In5N2P2Sb (space group I-4m2, #119) | mBEEF (remark: doubtful: it includes the strain energy of another functional's geometry) | ΔH_f 0.1 eV atom⁻¹
CoRh3Sb4P4 (space group P1, #1) | MACE-MPA-0 (machine-learned potential) | ΔH_f -0.5 eV atom⁻¹